{"formula": "rutile WO2(100) surface", "sg": "P42/mnm", "case": "d_slab = 15.0 Å", "xc": "WC", "remark": "doubtful: it includes the strain energy of another functional's geometry", "surface energy [J/m2]": 1.64}